GGA-PBEsol run on La2ZnSi (Pmc2_1, #26) finished: bulk modulus B = 58 GPa
r2SCAN+SOC run on AgSbSn (I4mm, #107) finished: theoretical Eg = 0.00 eV
PET-OMat-S (machine-learned potential) run on InGaPSb (P21/m) finished: lowest optical-branch frequency at the BZ center (negative for an imaginary mode) = 24.76 1/cm
sX-LDA run on Sr3PbO4 (Pm-3m, #221), on the lattice of Sr3CaO4 finished: theoretical Eg = 1.66 eV
PET-MAD-S 1.6 (machine-learned potential) run on Ti6MoSn (Pm-3) finished: enthalpy of formation = -0.15 eV atom⁻¹
r²SCAN run on ZrPdAg (I4mm, #107) finished: theoretical Eg = 0.00 eV
optB86b-vdW run on W2NbMo5 (C2/m) finished: DOS near EF (about ±0.2 eV) = 0.541 states/eV per atom
HSE12s run on V4N (Cmmm, #65) finished: DOS near EF (about ±0.2 eV) = 0.411 states/eV per atom